## Ba3Pb2O7 [#136]
HSE06 results
computed least direct gap: 1.42 eV